DFT results

Crystal  Symmetry  System  Method  Remark  Result
α-quartz silicon(IV) oxide  P3_221  B–B defect pair (B_Si–B_Si), charge -1, spin 1/2, about C1 symmetry, nucleus: Si with 4 O at 1.60 to 1.63 Å, 3.81 Å from the atom with the most spin  PBEsol on HSE06 geometries  the isotropic part lacks core polarization  ²⁹Si Fermi contact term -0.20 MHz; axial spin-dipolar term b of the ²⁹Si A-tensor (A∥ = a_iso + 2b) -0.66 MHz
cluster of 2 Co atoms on Pt(111)  -  putative global minimum, unreacted with the surface  r2SCAN+rVV10  this method missed its lab check; includes a change of the slab's own moment; the program warned about an electronic state; the reference is hcp Co, though this method puts fcc lower  per-atom energy with the bulk metal as zero 0.74 eV
a single Co adatom on bare AlN(10-10)  -  -  rev-vdW-DF2  the same calculation in r2SCAN+rVV10 missed its lab check on metal adatoms; functionals disagree on its spin  energy of adsorption from the free atom (negative for stable adsorption) -2.809 eV
the gas-phase dissociative ionization e⁻ + InMe(NEtMe) → In(NEtMe)⁺ + CH3 + 2 e⁻  -  -  CCSD(T)//ωB97X-D3(BJ)  not checked against measurements  minimum energy thermochemically required for the reaction at 0 K 7.66 eV
silicon (100) surface in the 2×1 reconstruction with one hydrogen atom at each end of every dimer  -  etch step (*O)2(*SiH)SiH + HCl(g) → (*O)(*SiH)SiHCl + *OH (HCl breaking the Si-O back bond; O inserted in two of its back bonds), 1.18 nm² supercell  HSE06-D3(BJ)//r2SCAN+rVV10 with a CCSD(T) cluster correction  not checked against measurements  adsorption energy E_ads before reaction (negative = exothermic) -0.27 eV; reaction energy from separated reactants to product 0.00 eV
cubic boron monoarsenide  -  P-on-As substitution, using elemental reference phases for the atomic chemical potentials  r2SCAN with HSE06 band edges  not checked against measurements  defect formation energy at mid-gap -0.67 eV; favoured charge state with the Fermi energy at the middle of the band gap 0.00 e
Mo(110), with half a layer of O in threefold hollows (2×1)  -  N atom (in C2H6N; bonded to 2 C, and to 2 Mo of the surface) of the adsorbed product of the step Ti(NMe2)4 → Ti(NMe2)3* + NMe2*, coverage 0.89 per nm²  r2SCAN ΔSCF on r2SCAN+rVV10 geometries  its lab check passed, but had no case like this; the product may have lower forms  N 1s binding energy (referenced to the Fermi level, calibrated to one measured line) 398.22 eV
surface reaction Al(N(CH3)2)2(ads) + TiCl4(ads) → Al(N(CH3)2)2Cl(ads) + TiCl3(ads) on Al-terminated Al3Ti(110)  -  -  harmonic transition-state theory on rev-vdW-DF2  this method missed its lab check on barriers  log10 of the forward rate constant in s⁻¹ at 200 °C, per site at unit coverages 5.2; log10 of the forward rate constant in s⁻¹ at 300 °C, per site at unit coverages 6.5; log10 of the forward rate constant in s⁻¹ at 400 °C, per site at unit coverages 7.4; log10 of the reverse rate constant in s⁻¹ at 300 °C, per site at unit coverages 7.2
IrCl3⁺ + H dissociation pathway of isolated IrHCl3⁺  -  -  ωB97M-V//ωB97X-D3(BJ)  not checked against measurements; a ground state's spin is unsure  dissociation energy at 0 K 2.92 eV
amorphous In-Ga-Zn-O (In:Ga:Zn = 10:1:1)  -  mean spectrum of 8 random O atoms, quenched sample no. 4, free of defects, convolved with a 1 eV broadening function, energies calibrated on the observed peak of ZnO  r2SCAN with a full core hole  not checked against measurements; a learned potential made the glass  O K-edge absorption cross section at the 1st of 3 peaks 0.92 Mb; O K-edge XAS intensity at the top of peak 2 of 3 (as a cross section) 0.65 Mb; σ_abs at the 3rd of 3 O K-edge peaks 0.67 Mb
isolated neutral Na–Ta atom pair  -  lowest state identified, atoms colliding head-on, vs. initial relative kinetic energy  scalar-relativistic MP2  not checked against measurements  minimum approach distance at an energy of 300 eV 0.734 Å; minimum approach distance at an energy of 1000 eV 0.524 Å; minimum approach distance at an energy of 3000 eV 0.360 Å
cubic wolfram (W)  Im-3m  F interstitial at the (112) CTB  r2SCAN meta-GGA  not checked against measurements; may not be converged with the cell's size  ΔE_seg, most favourable site in the fault, negative values favouring segregation -1.514 eV
tetragonal Nb5Pd4P4 (niobium palladium phosphide)  I4/m  r2SCAN-optimized geometry  r2SCAN with spin–orbit coupling + Boltzmann transport with a constant mean free path  the same calculation in r2SCAN missed its lab check  295 K ordinary Hall coeff. (low field, B along a, − for electrons, + for holes) 0.851 ×10⁻¹⁰ m³/C; weak-field ordinary Hall constant at 295 K for a c-axis field (positive if hole-like) 6.79 ×10⁻¹⁰ m³/C; directional mean of the ordinary Hall coefficient for ω_cτ ≪ 1 at 295 K (R_H < 0 for electrons) 2.83 ×10⁻¹⁰ m³/C
the reaction Ru(CH2CHCHCH2)(PhEt)(g) + 24 O3(g) → Ru(s) + 12 CO2(g) + 8 H2(g) + 24 O2(g)  -  PhEt: ethylbenzene  ωB97M(2) with measured sublimation enthalpies  the same calculation in ωB97M-V missed its lab check  reaction enthalpy at 298 K -94.18 eV
Si(001) surface with a 2×1 surface unit cell and H termination  -  reaction SiCl2(g) + H* → SiHCl2* (insertion in a surface bond) at a surface Ge atom next to Si, surface cell area 2.36 nm²  r2SCAN+rVV10  -  d(Si-Ge) of the new bond, product 2.38 Å; d(Si-H) of the new bond, product 1.48 Å
wurtzite AlN with 2.08% Zn on the cation sublattice and 2.08% O on the anion sublattice  -  σ = 0, monodomain, single SQS configuration, Al47ZnN47O  r2SCAN+rVV10  not checked against measurements  piezoelectric coefficient e33 1.50 C m⁻²; piezoelectric coefficient e31 -0.58 C m⁻²; piezoelectric coefficient e15 -0.32 C m⁻²; piezoelectric stress constant e31,f of a clamped thin film -1.01 C m⁻²